Simulation summary

Formula & Symmetry & Case & Functional & Remark & Formation energy from the elements [eV atom⁻¹] \\
\hline
ordered AsSbSe$_{0.5}$Te$_{2.5}$ & - & ultrathin sheet & PBEsol & - & -0.04 \\
HfPtS4 & P2/m & - & LDA & doubtful: it includes the strain energy of another functional's geometry & -1.02 \\
Li$_3$Co$_3$MnO$_8$ & R$\bar{3}$m & - & PBE+U & - & -1.79 \\
TiWRuAl$_2$ & I4mm & - & LAK & doubtful: it includes the strain energy of another functional's geometry & -0.38 \\
VWO$_5$ & Amm2 & - & PW91 & doubtful: it includes the strain energy of another functional's geometry & -2.32 \\
Pd8In3Bi & P-6m2 & - & PBEsol & doubtful: it includes the strain energy of another functional's geometry & -0.40 \\
Ta$_2$N$_2$PCl & Pc & - & PBE & - & -0.70 \\
WSSe & P$\bar{3}$m1 & - & r2SCAN+rVV10 & doubtful: it includes the strain energy of another functional's geometry & -0.77 \\
Ga$_6$O & R$\bar{3}$m & - & PBE & doubtful: it includes the strain energy of another functional's geometry & -0.27 \\
Mn3FeCr2O8 & R-3m & - & PBE+U & - & -1.91 \\
HfSiC$_2$ & P6$_3$mc & - & r2SCAN & doubtful & -0.17 \\
Au$_3$Ag$_2$Cu$_2$Sn$_2$ & P3m1 & - & revPBE & doubtful: it includes the strain energy of another functional's geometry & 0.04 \\
Co$_4$NiSi$_{10}$ & R$\bar{3}$m & - & PBE & - & -0.46 \\
Sn2GeSi & P-4m2 & - & PBE+D3 & - & 0.09 \\
Ga$_3$AlN$_3$As & R3m & - & MACE-MPA-0 (machine-learned potential) & - & -0.47 \\
ordered Ge$_{0.5}$Sn$_{0.5}$O & P2$_1$/m & - & rev-vdW-DF2 & - & -1.34 \\
NiV$_2$ & Fm$\bar{3}$m & - & MACE-MPA-0 (machine-learned potential) & - & 0.45 \\
HfZr2SiO8 & Amm2 & - & MACE-MPA-0 (machine-learned potential) & - & -3.17 \\
FeCoPt2B4 & Pm & - & PBE & doubtful: it includes the strain energy of another functional's geometry & -0.16 \\
LaYAl$_2$O$_6$ & Imm2 & - & LDA & doubtful: it includes the strain energy of another functional's geometry & -3.68 \\
ordered SnSe$_{0.75}$S$_{1.25}$ & Cm & - & PBEsol+D3(BJ)-ATM & - & -0.50 \\
ScSb$_3$Se$_3$Te$_3$ & Cm & - & PBE+D3(BJ) & - & -0.42 \\
ordered MoS$_{1.5}$Te$_{0.5}$ & Imm2 & - & PET-MAD-S 1.6 (machine-learned potential) & doubtful: it includes the strain energy of another functional's geometry & -0.79 \\
Fe2PtMn9 & P4/mmm & - & MACE-MPA-0 (machine-learned potential) & - & -0.07 \\
Ba2TiSnO6 & Fm-3m & - & LAK & doubtful: it includes the strain energy of another functional's geometry & -2.97 \\
Mn2Al2PbGe & P4mm & - & MACE-MPA-0 (machine-learned potential) & - & 0.01 \\
CuCoNi & I4mm & - & PBEsol & - & 0.06 \\
Zr$_5$C$_2$N$_3$ & C2/m & - & revPBE & - & -1.53 \\
hexagonal molybdenum phosphide & - & - & r2SCAN & - & -0.71 \\
Hf$_2$Nb & P$\bar{3}$m1 & - & PBE & - & 0.15 \\
In3Ga4P2As5 & R3m & - & PET-OMAD-S (machine-learned potential) & - & -0.25 \\
ZnSn$_2$PbO$_4$ & I4mm & - & PBEsol & doubtful: it includes the strain energy of another functional's geometry & -1.22 \\